[vdW-DF-cx] Pd4 Se4 Te6 Ti1 [No. 156]: volume = 23.2 A^3/atom